(11-20) 4H-SiC with a nitrided SiO2 dielectric, added C atom (bonded to 4 C at 1.65 to 1.67 Å; 6.8 Å into the 4H-SiC from the interface) at C on Si's site (charge 0; 6.8 Å into the 4H-SiC from the interface) in a stack by HSE06 ΔSCF (remark: atoms' shifts narrowly missed their lab check; one small model of the interface) => C 1s core-level shift relative to the mean binding energy inside defect-free 4H-SiC 3.42 eV
α-cristobalite SiO2(101) with 4.9 Q³ silanols/nm², C atom (in C2H4Ga; bonded to 2 H, C and Ga; one of 2 alike) of the adsorbed product of the step O-GaEt2* → O-Ga(CH2CH2)* + C2H6 (earlier: GaEt3 binds at O-H and loses Et as C2H6), 0.61 nm⁻² coverage by PBEsol ΔSCF on r2SCAN+rVV10 geometries (remark: not checked against measurements; the product may have lower forms) => C 1s binding energy shift referenced to C bonded to 2 H, C and Ga in gaseous triethylgallium -0.49 eV